Calculated properties

When a Pb atom occupying a Ga lattice site in Hf$_4$FeGa (P4/mcc) (substitution level 1/4) is calculated with r2SCAN+rVV10 (remark: doubtful: it includes the strain energy of another functional's geometry), the substitution energy is 1.0 eV.